{"formula": "amorphous InGaZnO4 quenched at 270 K/ps", "case": "O atom (bonded to 2 Ga; 2.62 Å from the defect) at interstitial H (charge +1; as a hydroxyl; nearest metals Zn at 2.5 Å, In at 2.8 Å, In at 2.8 Å, Ga at 3.0 Å and In at 3.1 Å)", "xc": "LAK on r2SCAN geometries", "remark": "such values missed their lab check; a learned potential made the glass", "¹⁷O C_Q [MHz]": 4.50}